Simulation summary

When Nb5Cr4Ru (space group P4/mmm) is calculated with r2SCAN, the Nb 4d orbital occupancy per atom is 4.2, the centroid of the occupied Nb 4d PDOS (EF = 0) is -2.35 eV, the Cr 3d orbital occupancy per atom is 5.1, the centroid of the occupied Cr 3d PDOS (EF = 0) is -1.58 eV, the Ru 4d orbital occupancy per atom is 7.3 and the centroid of the occupied Ru 4d PDOS (EF = 0) is -3.17 eV. When Au4Pd5Mg4 (space group I4/m, tetragonal) is calculated with r2SCAN, the volume per atom is 16.2 Å³/atom.